ZrHfO4 [I-4m2] / r2SCAN / volume: 14.1 Å³/atom
ThPt$_{2}$Si$_{2}$ [I4/mmm], -3.6% (100) biaxial strain / PET-MAD-S 1.6 (machine-learned potential) / lowest optical phonon at the zone centre (negative if imaginary): 60.96 cm⁻¹
HfZr [P$\bar{6}$m2], -4.5% (0001) biaxial strain / r2SCAN / density of states within about 0.2 eV of the Fermi level: 0.838 states/eV per atom / mean Fermi velocity: 3.378 10⁵ m/s / energy relative to the unstrained cell: 61.83 meV/atom / mean in-plane stress, positive in tension: -9.551 GPa
r-BN [R3m] / rVV10 / lattice constant a: 2.516 Å / density: 2.268 g/cm³ / mean distance to the nearest neighbour: 1.453 Å / shortest distance from B to another atom: 1.453 Å [measured: a = 2.504, c = 10 Å (r-BN, 298 K, X-ray structural analysis), density = 2.29 g/cm³ (r-BN)]